DFT results

Task: estimate the DD-r2SCANH with spin-orbit coupling result for AgZnGaSe3 (space group Cm, #8).
Answer: calculated Eg 1.30 eV

Task: estimate the r2SCAN+rVV10 result for BaMg2P2 (space group P-3m1, #164).
Answer: volume per atom 24.9 A^3/atom

Q: What does r2SCAN meta-GGA give for the (2 0 1) surface of testibiopalladite (PdSbTe)?
A: The surface formation energy is 0.60 J/m².

Task: estimate the r2SCAN meta-GGA result for a (2 0 -1)-oriented Ti6BN3 surface (space group P2_1/m, #11).
Answer: surface formation energy 2.00 J/m²

Q: What does r2SCAN meta-GGA give for HgCd4Te5 (space group R3m)?
A: The enthalpy of formation is -0.50 eV per atom.

Q: What does r2SCAN+rVV10 give for Nb3Ag2 (space group I4/mmm, #139)?
A: The bulk modulus is 161 GPa.

Task: estimate the r2SCAN meta-GGA result for La2ZnO4 (space group P4_2/ncm, #138).
Answer: enthalpy of formation -3.05 eV per atom

Task: estimate the HSE06+D3 result for CdGa4Sb4Te (space group R3m, #160).
Answer: enthalpy of formation -0.22 eV per atom

Q: What does r2SCAN meta-GGA give for FeNb3S6 (space group P6322)?
A: The modulus of rigidity (G) is 58 GPa and the modulus of elasticity in tension is 142 GPa.

Task: estimate the r2SCAN+rVV10 result for Sb3Se4 (space group C2/m, #12).
Answer: modulus of rigidity (G) 13 GPa and modulus of elasticity in tension 33 GPa

Task: estimate the r2SCAN+rVV10 result for a (2 0 1)-oriented CdAu2GeSe2S2 surface (space group C2, #5) (remark: from the mean of two faces 0.4 eV apart).
Answer: semilocal EA 4.31 eV and semilocal ionization energy 6.27 eV

Task: estimate the r2SCAN meta-GGA result for Ti4NiSi4 (space group Pnma, #62).
Answer: volumetric mass density 4.68 g/cm^3, decomposition energy (negative if stable) 93 meV atom⁻¹, energy of cohesion 5.40 eV per atom and D(EF) 0.52 per eV per atom